## wz-GaN:Mg,Ta with 8.33% Mg and 4.17% Ta as percentages of all cation sites, fully relaxed, single Ga42Mg4Ta2N48 SQS
r2SCAN+rVV10 results
mean Bader charge on Ta atoms: 2.50 e